Calculated properties

C$_{4}$H$_{6}$N$_{2}$S$_{2}$Pb (space group Pmmn, no. 59) by rVV10 => softest optical mode frequency at q = 0 (negative if unstable) 37.74 1/cm
CsNa2P (space group Fm-3m) by DFT-LDA => softest optical mode frequency at q = 0 (negative if unstable) 86.91 1/cm
InO8P2Ta (space group No. 12) by SevenNet-0 (machine-learned potential) => softest optical mode frequency at q = 0 (negative if unstable) -52.02 1/cm
Mg$_{2}$PbSnSe$_{4}$ (space group P2/m, no. 10) by DFT (PBEsol) => softest optical mode frequency at q = 0 (negative if unstable) 47.01 1/cm
COSe (space group R3m, no. 160), +1.5% biaxial strain in the (10-10) plane by r²SCAN+D3(BJ) => softest optical mode frequency at q = 0 (negative if unstable) 83.26 1/cm
NbNi$_{2}$ (space group I4/mmm, no. 139) by DFT (PBEsol) => softest optical mode frequency at q = 0 (negative if unstable) 189.4 1/cm
CsBe$_{2}$I$_{5}$ (space group C2, no. 5) by PET-OMat-S (machine-learned potential) => softest optical mode frequency at q = 0 (negative if unstable) 26.71 1/cm
TiIrCuIn (space group F-43m, no. 216) by PET-OMat-S (machine-learned potential) => softest optical mode frequency at q = 0 (negative if unstable) 90.86 1/cm
CaPb2Br6 (space group R-3m) by rVV10 => softest optical mode frequency at q = 0 (negative if unstable) 17.00 1/cm
ScGa$_{2}$YN$_{4}$ (space group Pmm2, no. 25) by PET-OMat-S (machine-learned potential) => softest optical mode frequency at q = 0 (negative if unstable) 114.2 1/cm
TiCoNiZn (space group F-43m, no. 216) by HSEsol => softest optical mode frequency at q = 0 (negative if unstable) 202.7 1/cm
Tl$_{4}$CdHgS$_{4}$ (space group P2/m, no. 10) by PET-OMAD-S (machine-learned potential) => softest optical mode frequency at q = 0 (negative if unstable) 23.03 1/cm